Calculated properties

PBE+D3(BJ) run on AgH4InO4 (P2/m) finished: enthalpy of formation = -0.96 eV/atom